Calculated properties

1. Ba2CaYSe4 in P2/m: r2SCAN+rVV10 elastic stiffness constant C46 16.2 GPa